1. NaAcTe2 [R-3m], element: Na: r²SCAN, harmonic root-mean-square displacement of Na along one axis at 298 K by r2SCAN 0.181 Å
2. NaLaO2 [R-3m], element: Na: r²SCAN, harmonic root-mean-square displacement of Na along one axis at 298 K by r2SCAN 0.160 Å